Calculated properties

compound, symmetry, method, result
Ir3Rh, P4/mmm, DFT-r2SCAN, lattice constant a 2.711 Å; c 7.663 Å; density ρ 20.03 g/cm³; nearest-neighbor distance averaged over all atoms 2.707 Å
Cd2ZnSeTe2, Cmc21, PET-MAD-S 1.6 (machine-learned potential), ΔH_f -0.6 eV per atom
Ag1 Cd1 Hf1 Pd1, "F-43m, cubic", DFT-HSE06, compression modulus 129 GPa
C2 K1 O2, "C2/m, monoclinic", DFT-PBEsol, density ρ 1.944 g/cm³; nearest-neighbor distance averaged over all atoms 1.544 Å; lattice constant a 12.62 Å; unit cell dimension b 6.754 Å; c 3.878 Å; β (conventional cell) 100.5 deg